Simulation summary

## VBr3 [P-1]
r2SCAN+U+rVV10 results
V/N: 28 Å³/atom

## SnHfPt₂ [P6₃/mmc]
DFT (PBE) results
magnetic moment per atom: 0.0 Bohr magnetons per atom

## HfScN₂ [R3̄m]
r2SCAN meta-GGA results
magnetic moment per atom: 0.0 Bohr magnetons per atom

## AuSr₂LiP₂ [P6̄m2]
r2SCAN+rVV10 results
V/N: 22 Å³/atom